L12 MnPd3 (space group Pm-3m) by r2SCAN with spin–orbit coupling -> anisotropy constant K -0.070 MJ/m³, magnetocrystalline anisotropy energy -0.026 meV per magnetic atom
tetragonal TaVIr₂ (space group P4/mmm, tetragonal) by r2SCAN with spin–orbit coupling -> anisotropy constant K 0.80 MJ/m³, magnetocrystalline anisotropy energy 0.30 meV per magnetic atom
monoclinic ZrTi₄Co (space group C2/m, monoclinic) by r2SCAN with spin–orbit coupling -> anisotropy constant K 0.026 MJ/m³, magnetocrystalline anisotropy energy 0.017 meV per magnetic atom
tetragonal CrMn₆GaN₂ (space group P4/mmm, tetragonal) by r2SCAN with spin–orbit coupling -> anisotropy constant K -0.32 MJ/m³, magnetocrystalline anisotropy energy -0.036 meV per magnetic atom
hexagonal FeNi₃ (space group P6̄m2, hexagonal) by r2SCAN with spin–orbit coupling -> anisotropy constant K -1.20 MJ/m³, magnetocrystalline anisotropy energy -0.082 meV per magnetic atom; vs experiment: FeNi3 (Pm-3m): magnetic anisotropy constant = -0.0025 MJ/m³ (slowly cooled, ordered)
orthorhombic FeCoRhIr (space group Pmmm, orthorhombic) by r2SCAN with spin–orbit coupling -> anisotropy constant K 2.68 MJ/m³, magnetocrystalline anisotropy energy 0.43 meV per magnetic atom
monoclinic GdNbO₄ by r2SCAN with spin–orbit coupling -> anisotropy constant K 0.017 MJ/m³, magnetocrystalline anisotropy energy 0.0079 meV per magnetic atom
tetragonal Ti₄CoRh₃ (space group P4/mmm, tetragonal) by r2SCAN with spin–orbit coupling -> anisotropy constant K -0.043 MJ/m³, magnetocrystalline anisotropy energy -0.031 meV per magnetic atom
trigonal TaMo₃Fe₈ (space group P3m1, trigonal) by r2SCAN with spin–orbit coupling -> anisotropy constant K -0.076 MJ/m³, magnetocrystalline anisotropy energy -0.0094 meV per magnetic atom
rhombohedral Rb₂Mo(IO₃)₆ (space group R3̄, rhombohedral) by r2SCAN with spin–orbit coupling -> anisotropy constant K -0.62 MJ/m³, magnetocrystalline anisotropy energy -1.7 meV per magnetic atom
monoclinic Cs₂SrV₃F₁₂ (space group C2/m, monoclinic) by r2SCAN with spin–orbit coupling -> anisotropy constant K 0.044 MJ/m³, magnetocrystalline anisotropy energy 0.028 meV per magnetic atom
hexagonal ScMnSi (space group P6̄2m, hexagonal) by r2SCAN with spin–orbit coupling -> anisotropy constant K 0.078 MJ/m³, magnetocrystalline anisotropy energy 0.024 meV per magnetic atom
hexagonal Mg₃MnN₃ (space group P6₃/mmc, hexagonal) by r2SCAN with spin–orbit coupling -> anisotropy constant K -0.41 MJ/m³, magnetocrystalline anisotropy energy -0.22 meV per magnetic atom
triclinic C₁₅H₁₃MnNO₅ (space group P1̄, triclinic) by r2SCAN with spin–orbit coupling -> anisotropy constant K 0.0016 MJ/m³, magnetocrystalline anisotropy energy 0.0034 meV per magnetic atom
tetragonal YFe₂Si₂B (space group P4/mmm, tetragonal) by r2SCAN with spin–orbit coupling -> anisotropy constant K -0.15 MJ/m³, magnetocrystalline anisotropy energy -0.038 meV per magnetic atom
NbCoRu2 (space group Amm2) by r2SCAN with spin–orbit coupling -> anisotropy constant K 0.44 MJ/m³, magnetocrystalline anisotropy energy 0.15 meV per magnetic atom